Simulation summary

[r2SCAN+U] Mg3MnO4 (I4/mmm): magnetic moment = 0.00 μB/atom
[DFT (PBE)] orthorhombic Ru₇Nb₂Ho₂Ge₆ (Fmmm), spin polarisation off: shear modulus = 94 GPa, Young's modulus = 239 GPa